Simulation summary

According to r2SCAN, Be₇B₄₀C in P1 has a density of 2.39 g/cm³, an energy above competing phases of 43 meV/atom and a cohesive energy of 5.95 eV/atom.
At the r2SCAN+U level, MnFeO₂(OH)₂ in Cc shows a density of 4.37 g/cm³ and an energy above competing phases of 20 meV/atom.